* Al3Co2 [C2/m]: EAM (force field) V/N 14 Å³ per atom